When monoclinic BSiGeP in Cc is calculated with RPA@r2SCAN, the energy of mixing ΔE_mix (reference states: BSi2P and BGe2P, both in space group I-42d) is 1.922 meV atom⁻¹.